a learned potential, harmonic, on a structure that the potential relaxed and DFT didn't gives FeVO₄ (iron vanadate) (space group C2/m) a lowest Γ-point optical phonon frequency from a machine-learned potential (negative if imaginary) of 76 cm^-1, an ω_max(Γ) (MLIP, no LO-TO splitting) of 931 cm^-1, a lowest vibrational wavenumber among modes that double the unit cell (machine-learned force field, negative when imaginary) of 58 cm^-1, an imaginary soft-mode frequency from an ML potential (most negative value, 0 if none) of 0 cm^-1, a highest phonon wavenumber calculated with a machine-learning force field of 1007 cm^-1 and a first moment of the normalised phonon DOS from a machine-learned potential of 393 cm^-1.
a learned potential, harmonic, on a structure that the potential relaxed and DFT didn't predicts that KNaV₂W₂O₁₂ (space group Pc) has a lowest Γ-point optical phonon frequency from a machine-learned potential (negative if imaginary) of -15 cm^-1, an ω_max(Γ) (MLIP, no LO-TO splitting) of 995 cm^-1, a lowest vibrational wavenumber among modes that double the unit cell (machine-learned force field, negative when imaginary) of 17 cm^-1 and a highest phonon wavenumber calculated with a machine-learning force field of 1025 cm^-1.
a learned potential, harmonic, on a structure that the potential relaxed and DFT didn't predicts that TiTc2Ru2Si3 (space group I-42d) has a lowest Γ-point optical phonon frequency from a machine-learned potential (negative if imaginary) of 113 cm^-1, an ω_max(Γ) (MLIP, no LO-TO splitting) of 373 cm^-1, a lowest vibrational wavenumber among modes that double the unit cell (machine-learned force field, negative when imaginary) of 86 cm^-1, an imaginary soft-mode frequency from an ML potential (most negative value, 0 if none) of 0 cm^-1, a highest phonon wavenumber calculated with a machine-learning force field of 373 cm^-1 and a first moment of the normalised phonon DOS from a machine-learned potential of 237 cm^-1.
a learned potential, harmonic, on a structure that the potential relaxed and DFT didn't gives TiPt₇BeSi (space group I4mm) a lowest Γ-point optical phonon frequency from a machine-learned potential (negative if imaginary) of 62 cm^-1, an ω_max(Γ) (MLIP, no LO-TO splitting) of 478 cm^-1, a lowest vibrational wavenumber among modes that double the unit cell (machine-learned force field, negative when imaginary) of 27 cm^-1, an imaginary soft-mode frequency from an ML potential (most negative value, 0 if none) of 0 cm^-1, a highest phonon wavenumber calculated with a machine-learning force field of 478 cm^-1 and a first moment of the normalised phonon DOS from a machine-learned potential of 195 cm^-1.
a learned potential, harmonic, on a structure that the potential relaxed and DFT didn't gives LaGaN2 (space group Pna21) a lowest Γ-point optical phonon frequency from a machine-learned potential (negative if imaginary) of 59 cm^-1, an ω_max(Γ) (MLIP, no LO-TO splitting) of 683 cm^-1, a lowest vibrational wavenumber among modes that double the unit cell (machine-learned force field, negative when imaginary) of 25 cm^-1, an imaginary soft-mode frequency from an ML potential (most negative value, 0 if none) of 0 cm^-1, a highest phonon wavenumber calculated with a machine-learning force field of 689 cm^-1 and a first moment of the normalised phonon DOS from a machine-learned potential of 321 cm^-1.
a learned potential, harmonic, on a structure that the potential relaxed and DFT didn't gives Sr₄Ga₁₁Ge₁₂ (space group Pm3̄n) (element: Sr) a lowest Γ-point optical phonon frequency from a machine-learned potential (negative if imaginary) of 21 cm^-1, an ω_max(Γ) (MLIP, no LO-TO splitting) of 253 cm^-1, a lowest vibrational wavenumber among modes that double the unit cell (machine-learned force field, negative when imaginary) of 8 cm^-1, an imaginary soft-mode frequency from an ML potential (most negative value, 0 if none) of 0 cm^-1, a highest phonon wavenumber calculated with a machine-learning force field of 254 cm^-1 and a first moment of the normalised phonon DOS from a machine-learned potential of 137 cm^-1.
a learned potential, harmonic, on a structure that the potential relaxed and DFT didn't gives Y₂GaSn₅ (space group P4/mmm) (element: Y) a lowest Γ-point optical phonon frequency from a machine-learned potential (negative if imaginary) of 51 cm^-1, an ω_max(Γ) (MLIP, no LO-TO splitting) of 168 cm^-1, a lowest vibrational wavenumber among modes that double the unit cell (machine-learned force field, negative when imaginary) of 32 cm^-1, an imaginary soft-mode frequency from an ML potential (most negative value, 0 if none) of 0 cm^-1, a highest phonon wavenumber calculated with a machine-learning force field of 174 cm^-1 and a first moment of the normalised phonon DOS from a machine-learned potential of 97 cm^-1.
a learned potential, harmonic, on a structure that the potential relaxed and DFT didn't predicts that LiCa₄InAs₄ (space group P2₁) has a lowest Γ-point optical phonon frequency from a machine-learned potential (negative if imaginary) of 70 cm^-1, an ω_max(Γ) (MLIP, no LO-TO splitting) of 405 cm^-1, a lowest vibrational wavenumber among modes that double the unit cell (machine-learned force field, negative when imaginary) of 37 cm^-1, an imaginary soft-mode frequency from an ML potential (most negative value, 0 if none) of 0 cm^-1, a highest phonon wavenumber calculated with a machine-learning force field of 410 cm^-1 and a first moment of the normalised phonon DOS from a machine-learned potential of 170 cm^-1.